DFT results

wurtzite gallium(III) nitride, F-Mn pair (F_i–Mn_Ga), charge +2, spin 1/2, about Cs symmetry, nucleus: F with 2 Ga at 1.91 Å and 1 N at 2.04 Å, part of the defect, 3.1 Å from the atom with the most spin / r2SCAN on HSE06 geometries (remark: may be spin-contaminated; in a test radical the isotropic part was over 25% off the all-electron value) / isotropic ¹⁹F hyperfine coupling constant -204 MHz / anisotropic ¹⁹F hyperfine constant b (A∥ = a + 2b) -75.0 MHz